Computed values

[r2SCAN meta-GGA] Cs3La(N3)6 [P-1]: nearest neighbours (N–N) = 1.16 Å, nearest neighbours (La–N) = 2.57 Å, nearest neighbours (Cs–N) = 3.15 Å
[r2SCAN meta-GGA] SrV₆O₁₁ [#194]: nearest neighbours (V–O) = 1.83 Å, nearest neighbours (Sr–O) = 2.73 Å
[r2SCAN+U] MoP₂O₇ [#205]: nearest neighbours (P–O) = 1.51 Å, nearest neighbours (Mo–O) = 2.00 Å
[r2SCAN meta-GGA] Hf₃GeO₈ [#121]: nearest neighbours (Ge–O) = 1.77 Å, nearest neighbours (Hf–O) = 2.03 Å
[r2SCAN meta-GGA] PbPuTiO₆ [#163]: nearest neighbours (Ti–O) = 1.97 Å, nearest neighbours (Pu–O) = 2.06 Å, nearest neighbours (Pb–O) = 2.56 Å
[r2SCAN meta-GGA] Bi₅Ru₂O₁₂ [#12]: nearest neighbours (Ru–O) = 1.95 Å, nearest neighbours (Bi–O) = 2.32 Å
[r2SCAN meta-GGA] hexagonal YGaO₃ [#185]: nearest neighbours (Ga–O) = 1.88 Å, nearest neighbours (Y–O) = 2.26 Å
[r2SCAN+rVV10] GeSb₄Se₄ [#164]: nearest neighbours (Sb–Se) = 2.80 Å, nearest neighbours (Ge–Se) = 2.82 Å, nearest neighbours (Sb–Sb) = 2.85 Å
[r2SCAN+rVV10] AgSeS₂O₈ [#12]: nearest neighbours (S–O) = 1.44 Å, nearest neighbours (Se–O) = 2.06 Å, nearest neighbours (Ag–O) = 2.49 Å
[r2SCAN+rVV10] Cu2CdIn2Se5 [Cm]: nearest neighbours (Cu–Se) = 2.39 Å, nearest neighbours (In–Se) = 2.58 Å, nearest neighbours (Cd–Se) = 2.60 Å
[r2SCAN meta-GGA] Hf₅S₈ [#166]: nearest neighbours (Hf–S) = 2.53 Å
[r2SCAN+U] pyrochlore Lu₂V₂O₇: nearest neighbours (V–O) = 1.93 Å, nearest neighbours (Lu–O) = 2.14 Å